Formula; Symmetry; Theory; Remark; Bulk modulus [GPa]; experiment
Mn₂Fe₄Ga₂C; P4/mmm; DFT (PBEsol); -; 193; -
CaIr₂O₆; P3̄1m; MACE-MPA-0 (machine-learned potential); -; 90; -
Li₄V₄Os₄Sn₃Pb; P4̄3m; PET-MAD-S 1.6+D3(BJ) (machine-learned potential); -; 166; -
In5Ga3Se6S2; P3m1; rVV10; -; 29; -
Fe5Ir; Cmmm; DFT (PBEsol); -; 207; -
Ti4Ni7AgAl4; P-43m; DFT (PBEsol); -; 173; -
HgMoNi₂; P4/mmm; HSE06 hybrid DFT; -; 181; -
NaGeP; P6₃mc; PET-OMAD-S (machine-learned potential); -; 42; -
lithium thiogallate; I4̄2d; PET-MAD-S 1.6 (machine-learned potential); -; 46; -
GaGeTe₃; P3̄1m; r2SCAN+D3(BJ); -; 28; -
Ra₂ZrO₄; I4/mmm; PET-MAD-S 1.6 (machine-learned potential); -; 93; -
Ni₂Ru₂Co₄Si₃Ge; Pm; PET-OMat-S (machine-learned potential); -; 205; -
Ba₄PBr₅; Immm; MACE-MPA-0+D3(BJ) (machine-learned potential); -; 24; -
spinel tin nitride; -; PET-MAD-S 1.6 (machine-learned potential); -; 187; bulk modulus 149 GPa (γ, spinel, equation of state)
BaSrPd₂P₂; P3̄m1; DFT (PBEsol); -; 79; -
wurtzite mercury telluride; -; DFT (PBEsol); -; 41; HgTe (F-43m): bulk modulus 43.7 GPa (single crystal, 290 K, from measured single-crystal stiffnesses)
NbAl; P4/nmm; SevenNet-l3i5 (machine-learned potential); -; 130; -
Co₄NiCu; P3m1; MACE-MPA-0 (machine-learned potential); -; 188; -
AgHg₂GaSe₄; I4̄2m; r2SCAN meta-GGA; -; 54; -
VRu₂Zn; P4/mmm; DFT (PBEsol); -; 242; -
ZnPb₃Se₄; Pm3̄m; r2SCAN meta-GGA; -; 54; -
NbIr₃AlSi; I4/mmm; MACE-MPA-0 (machine-learned potential); -; 279; -
In₆P₂As₃Sb; P2/m; PET-MAD-S 1.6 (machine-learned potential); -; 65; -
Rb₂Au₆SnSi; R3m; SevenNet-0 (machine-learned potential); doubtful: the cell is unstable against strain in DFT; 43; -